Calculated properties

When Y<sub>7</sub>InN<sub>7</sub> (I4/mmm) is calculated with DFT-r2SCAN, the E<sub>form</sub> is -1.79 eV/atom. When CuIn<sub>5</sub>S<sub>8</sub> (F-43m) is calculated with r²SCAN+rVV10, the E<sub>form</sub> is -0.75 eV/atom. When Mg<sub>5</sub>Bi<sub>2</sub>Te<sub>2</sub> (P-4m2) is calculated with r²SCAN+rVV10, the E<sub>form</sub> is -0.62 eV/atom. When LiCu<sub>4</sub>Cd<sub>10</sub>Ga<sub>5</sub>S<sub>20</sub> (I-4) is calculated with DFT-r2SCAN, the E<sub>form</sub> is -0.80 eV/atom.